Calculated properties

Task: estimate the r2SCAN+rVV10 result for GaSiSe (0001) in #166.
Answer: ionization potential 5.73 eV